Diffusion of interstitial aluminum in bixbyite Y₂O₃ (path: the lowest for long-range travel, charge +1) was studied in DFT-r2SCAN (remark: a rival form or path lies close; not checked against measurements), where its lowest principal value of the migration dipole tensor, P_saddle − ⟨P_ground⟩ with the ground state averaged over its orientations (positive when it dilates the lattice) equals -0.9 eV, its middle eigenvalue of ΔP = P_saddle − ⟨P_ground state⟩, with ⟨ ⟩ the average over orientations (positive for lattice expansion) equals 4.0 eV and its largest eigenvalue of ΔP_ij = P_ij(saddle) − ⟨P_ij(ground state)⟩ averaged over orientations (positive for lattice expansion) equals 15.6 eV.